First-principles data

Calculations on Ba8PtN2 (C2/m) with r²SCAN+rVV10 yield a bulk modulus B0 of 8 GPa.
Calculations on the cesium thallium osmium chloride CsTl₂OsCl₈ (P2/m, no. 10) with hybrid DFT (HSE06) yield a computed energy band gap of 0.86 eV.